Calculated properties

At the EAM (force field) level, the (11-20) surface of Ag6 Cu1 (R-3) (11.2 Å thick) shows an E_surf of 1.17 J/m².